Calculated properties

| crystal | case | method | result |
|---|---|---|---|
| [FeCl(H2O)5]⁺(aq) | octahedral, quintet | B3LYP-D4/C-PCM with 12 explicit outer waters | mean bond length from Fe to Cl 2.503 Å; mean bond length from Fe to water 2.190 Å; number of hydrogen bonds donated to the outer waters 10; number of hydrogen bonds accepted from the outer waters 7 |
| aqueous-phase [FeCl3(OH)]− | tetrahedral, sextet | B3LYP-D4/C-PCM with 12 explicit outer waters | mean bond length from Fe to Cl 2.255 Å; mean bond length from Fe to hydroxide 1.829 Å; number of hydrogen bonds donated to the outer waters 1; number of hydrogen bonds accepted from the outer waters 5 |
| [FeCl(OH)(H2O)4] in aqueous solution | octahedral, quintet | B3LYP-D4/C-PCM with 12 explicit outer waters | mean bond length from Fe to Cl 2.551 Å; mean bond length from Fe to hydroxide 2.011 Å; mean bond length from Fe to water 2.230 Å; number of hydrogen bonds donated to the outer waters 9; number of hydrogen bonds accepted from the outer waters 7 |
| [FeCl3(OH)]²⁻ dianion in the aqueous phase | tetrahedral, quintet | B3LYP-D4/C-PCM with 12 explicit outer waters | mean bond length from Fe to Cl 2.398 Å; mean bond length from Fe to hydroxide 1.932 Å; number of hydrogen bonds donated to the outer waters 1; number of hydrogen bonds accepted from the outer waters 8 |